rhombohedral UPuCl$_6$ (R-3, #148) / r2SCAN+U / effective density of states at the valence band edge at 300 K: 1.4e+21 per cm³ / energy separation to the next valence band of the same spin: 0.00 eV
monoclinic BaHfWN$_4$ (P2$_1$/m, #11) / r2SCAN / 46 component of the elastic stiffness tensor in Voigt notation: -9.9 GPa
Ce2NpTaN6 (P21/c) / r2SCAN / plasma frequency: 0.59 eV / v$_F$,rms: 0.50 ×10⁵ m/s / interconnect figure of merit ρλ: 76.9 ×10⁻¹⁶ Ω m² / minimum plasma energy ħω_p: 0.51 eV / ω$_p$,max: 0.64 eV / figure of merit ρλ along the optimal transport axis: 64.5 ×10⁻¹⁶ Ω m²
TlFeTiS3 (P-1) / r2SCAN / average electron effective mass: 3.10 m_e
monoclinic Ba$_3$AgO (C2/m, #12) / r2SCAN+rVV10 / CIE 1976 lightness: 67 / CIELAB a* (+ red, − green): 13 / yellowness (b*): 8 / C*: 15
monoclinic Co$_5$PdSe$_{12}$ (C2/m, #12) / r2SCAN+rVV10 / ΔE$_f$: -0.3 eV/atom
V2Mn (I4/mmm) / r2SCAN / interband imaginary permittivity ε″ at 3 eV: 26 / interband imaginary permittivity ε″ at 5 eV: 9.5
rhombohedral Y$_4$MgZn$_2$Ga (R-3m, #166) / r2SCAN / ε′(633 nm): 5.8 / imaginary permittivity ε″ at 633 nm: 20
Y3Pd2Au (P21/m) / r2SCAN / minimum Y–Pd interatomic distance: 2.90 Å / minimum Pd–Au interatomic distance: 2.92 Å / nearest-neighbour spacing d(Pd–Pd): 2.92 Å / minimum Y–Au interatomic distance: 2.95 Å
C6HN2OS4 (Fdd2) / r2SCAN+rVV10 / R at λ = 450 nm: 17 % / R at λ = 550 nm: 28 % / R at λ = 633 nm: 34 % / R at λ = 650 nm: 34 %
monoclinic C$_6$H$_3$FeN$_2$O$_5$ (C2/c, #15) / r2SCAN+rVV10 / 46 component of the elastic stiffness tensor in Voigt notation: 8.2 GPa
orthorhombic BaInGe$_2$ (Pnma, #62) / r2SCAN / ε′(633 nm): 8.5 / imaginary permittivity ε″ at 633 nm: 24